First-principles data

When neutral interstitial Si in tetragonal Zn$_{4}$GeSiO$_{8}$ (I-4, no. 82) (28-site supercell) is calculated with PBEsol, the computed max. energy gap near E$_{F}$ is 2.114 eV and the computed highest occupied to lowest unoccupied eigenvalue gap is 2.114 eV.

We ran PBEsol on a Ti-for-Si substitution (site 1 of 2) in tetragonal HfZrSi$_{2}$O$_{8}$ (I-4m2, no. 119) (1/6 substitution) and found that its computed max. energy gap near E$_{F}$ is 4.191 eV and its computed highest occupied to lowest unoccupied eigenvalue gap is 4.191 eV.

We ran HSE06@PBE on C substituting for N in Ge3N4 (I-43d) (6.25% C) and found that its computed max. energy gap near E$_{F}$ is 2.175 eV, its computed highest occupied to lowest unoccupied eigenvalue gap is 2.175 eV, its total spin moment m$_{s}$ of the cell is 1 μ_B and its maximum local spin moment is 0.235 μ_B.

We ran HSE06@PBE on a neutral S-site vacancy (site 2 of 5) in monoclinic Cd$_{4}$HgS$_{5}$ (Cm, no. 8) (30-site supercell) and found that its computed max. energy gap near E$_{F}$ is 2.199 eV and its computed highest occupied to lowest unoccupied eigenvalue gap is 2.199 eV.

When hexagonal Al$_{2}$SeS (P-6m2, no. 187) is calculated with PBE+D3(BJ), the computed max. energy gap near E$_{F}$ is 1.200 eV and the computed highest occupied to lowest unoccupied eigenvalue gap is 1.200 eV.

When rhombohedral In$_{2}$AlGaS$_{6}$ (R3, no. 146) is calculated with r2SCAN, the computed max. energy gap near E$_{F}$ is 1.240 eV and the computed highest occupied to lowest unoccupied eigenvalue gap is 1.240 eV.

We ran r2SCAN on monoclinic GeSi$_{2}$O$_{6}$ (C2, no. 5) and found that its computed max. energy gap near E$_{F}$ is 5.578 eV and its computed highest occupied to lowest unoccupied eigenvalue gap is 5.578 eV.

We ran HSE06@PBE on W3MoSe8 (P-6m2) and found that its computed max. energy gap near E$_{F}$ is 1.244 eV and its computed highest occupied to lowest unoccupied eigenvalue gap is 1.244 eV.